Simulation summary

- Ti2PtAl3 (space group P63/mmc), +3% biaxial strain in the (0001) plane: EAM (force field) E_strained − E_unstrained 8.378 meV atom⁻¹, average in-plane normal stress (+ tensile, − compressive) 2.700 GPa
- TiMoN₂ (space group P6₃/mmc), strained +2.25% in shear between [1-100] and [0001]: PET-OMat-S (machine-learned potential) E_strained − E_unstrained 3.155 meV atom⁻¹, shearing stress (τ) 4.523 GPa
- MgPbSnTe₃ (space group P3m1), -3% uniaxial deformation along [0001]: PET-OMat-S (machine-learned potential) E_strained − E_unstrained 3.700 meV atom⁻¹, uniaxial stress (tension positive) -1.170 GPa
- InBiSe2 (space group R3m), +1.5% uniaxial strain along [1-100], other dimensions held: DFT-LDA E_strained − E_unstrained 1.160 meV atom⁻¹, uniaxial stress (tension positive) 0.900 GPa
- HfTaV₂C₄ (space group C2/m), +4.5% strain along [100], no Poisson relaxation: GGA-PBEsol E_strained − E_unstrained 33.52 meV atom⁻¹, uniaxial stress (tension positive) 23.00 GPa
- W3Au (space group Pm-3n), +0.8% uniaxial strain along [111]: AM05 E_strained − E_unstrained 0.338 meV atom⁻¹, uniaxial stress (tension positive) 1.040 GPa
- Pb₄Sn₃S₇ (space group Imm2), -4.5% uniaxial deformation along [100]: GGA-PBEsol E_strained − E_unstrained 9.754 meV atom⁻¹, uniaxial stress (tension positive) -2.695 GPa
- NiPd7B4 (space group Cm), -2.4% uniaxial strain along [001]: PET-MAD-S 1.6 (machine-learned potential) E_strained − E_unstrained 4.251 meV atom⁻¹, uniaxial stress (tension positive) -4.485 GPa
- In3Ga5Sb5As3 (space group Pmm2), +1% biaxial strain in the (100) plane: PET-MAD-S 1.6 (machine-learned potential) E_strained − E_unstrained 1.758 meV atom⁻¹, average in-plane normal stress (+ tensile, − compressive) 0.995 GPa
- W₃Mo₂ (space group Fmmm), +1.5% strain along [001], no Poisson relaxation: SevenNet-l3i5 (machine-learned potential) E_strained − E_unstrained 4.243 meV atom⁻¹, uniaxial stress (tension positive) 5.561 GPa
- moganite (SiO₂), -1.5% uniaxial deformation along [100]: SevenNet-0 (machine-learned potential) E_strained − E_unstrained 0.599 meV atom⁻¹, uniaxial stress (tension positive) -0.968 GPa
- MnPd₈ (space group I4/mmm), (110) plane strained biaxially by -1.5%: PET-OMat-S (machine-learned potential) E_strained − E_unstrained 2.869 meV atom⁻¹, average in-plane normal stress (+ tensile, − compressive) -2.127 GPa
- K3NaNb4O12 (space group Im-3m), -2.4% biaxial strain in the (111) plane: r²SCAN E_strained − E_unstrained 16.79 meV atom⁻¹, average in-plane normal stress (+ tensile, − compressive) -8.755 GPa
- ZnHgSSe (space group P3m1), -4.5% (10-10) biaxial strain, out-of-plane dimension fixed: Stillinger-Weber (force field) E_strained − E_unstrained 51.63 meV atom⁻¹, average in-plane normal stress (+ tensile, − compressive) -8.286 GPa
- Ba₂ZnBi₂ (space group Ibam), +2.4% strain along [010], no Poisson relaxation: MACE-MPA-0 (machine-learned potential) E_strained − E_unstrained 3.689 meV atom⁻¹, uniaxial stress (tension positive) 1.220 GPa
- HfNbTaTiC4 (space group P-1), -0.8% biaxial strain in the (100) plane: PET-MAD-S 1.6 (machine-learned potential) E_strained − E_unstrained 2.170 meV atom⁻¹, average in-plane normal stress (+ tensile, − compressive) -3.898 GPa